MnCoRuSb (F-43m, no. 216) was studied in DFT (r2SCAN), where its Fermi-level DOS projected onto Mn 3d orbitals (per eV per Mn atom) equals 0.19, its Fermi-level DOS projected onto Co 3d orbitals (per eV per Co atom) equals 0.16, its Fermi-level DOS projected onto Ru 4d orbitals (per eV per Ru atom) equals 0.60, its Fermi-level DOS projected onto Sb 5s orbitals (per eV per Sb atom) equals 0.015 and its Fermi-level DOS projected onto Sb 5p orbitals (per eV per Sb atom) equals 0.15.